DFT results

r²SCAN+rVV10 gives Au(HF2)F4 [C2] an n-type DOS effective mass of 7.5 m_e, a conduction band effective density of states Nc at 300 K of 5.2e+20 cm^-3, a splitting between the lowest and second-lowest conduction bands of 0.57 eV, an effective hole mass of 8.0 m_e, a DOS effective mass m*_DOS (holes) of 18 m_e and an effective valence band density of states (300 K) of 1.9e+21 cm^-3.
r²SCAN gives CuAmOSe [P4/nmm] a C_abs/V of a small sphere in water (400–700 nm) of 3.8 μm²/μm³ and a C_abs/V of a small sphere in water (700–1350 nm) of 4.9 μm²/μm³.